Simulation summary

half-Heusler AuMgSn was studied in phonons alone in r2SCAN, at 300 K, where its mean free path of electrons at 300 K equals 16.7 nm.
Within r2SCAN+rVV10, Be2PH in Cmcm is found to have a density of 1.75 g/cm³ and a cohesive energy of 3.62 eV/atom.
CoMg17O18 in P-3m1 (temperature: 300) was studied in Boltzmann equation in r2SCAN+U, where its mean width of the phonons, as a share of their frequency, at 300 K by the Boltzmann equation in r2SCAN+U equals 0.78 %.
Within DFT-r2SCAN, the (001) surface of Mn6Co5Ge in Cmmm is found to have a surface energy of 1.9 J/m².
Mg7NiO8 in P4/mmm (temperature: 300, grain: 20) was studied in Boltzmann equation in PET-OMat, on a structure that the potential relaxed and DFT didn't, where its mean lattice thermal conductivity at 300 K by the Boltzmann equation in a learned potential equals 23.63 W/(m K), its lattice thermal conductivity in its best direction at 300 K by the Boltzmann equation in a learned potential equals 24.29 W/(m K), its lattice thermal conductivity in its worst direction at 300 K by the Boltzmann equation in a learned potential equals 22.31 W/(m K), its ratio of the best direction's lattice thermal conductivity to the worst's at 300 K by the Boltzmann equation in a learned potential equals 1.09, its mean lattice thermal conductivity with one isotope of each element at 300 K by the Boltzmann equation in a learned potential equals 24.96 W/(m K) and its mean width of the phonons, as a share of their frequency, at 300 K by the Boltzmann equation in a learned potential equals 1.09 %.
NNa2 in Fmmm was studied in rev-vdW-DF2, where its calculated band gap equals 0.0 eV.
SrDy2O4 in Pnma was studied in DFT-HSE06 (remark: without spin-orbit coupling), where its assured density-of-states mass of the electrons in HSE06 equals 0.78 mₑ and its least vertical distance from the electrons' band to the next, near its edge, in HSE06, up to 5 eV equals 0.43 eV.
Within DFT-r2SCAN, ScTi2 in P6/mmm is found to have a volume of 19 Å³ per atom.
HfMgN2 in I41/amd was studied in DFT-r2SCAN, where its net magnetic moment equals 0.0 μB per atom.
O8Se3Ti in Ia-3 was studied in HSE06, on the structure from r2SCAN+rVV10, of the electrons alone, at long wavelengths, where its birefringence in HSE06 equals 0.000 and its refractive index in HSE06 equals 2.151.
Within r2SCAN+rVV10, ordered Mg0.75Hg0.25Po in I-42m is found to have a calculated band gap of 0.8 eV.
Within DFT-r2SCAN, the (011) facet of Ba3O2Rb in Pmmn is found to have a surface energy of 0.2 J/m².
Within r2SCAN+rVV10, the (001) facet of AsAuK2S4 in P21/m is found to have a surface energy of 0.3 J/m².
Th3P4-type N4Ti3 in I-43d was studied in DFT-r2SCAN, where its net magnetic moment equals 0.0 μB per atom.
AgNbS2 in R3m was studied in r2SCAN+rVV10, where its volume equals 18 Å³ per atom.
Au3Pd2 in C2/c was studied in DFT-r2SCAN, where its formation energy equals -0.1 eV per atom.